Calculated properties

crystal & space group & method & resistivity at 300 K (a) [μΩ cm] & resistivity at 300 K (c) [μΩ cm] \\
\hline
HfCu2P2 & P-3m1, #164 & PBEsol + spin-orbit coupling & 24 & 16 \\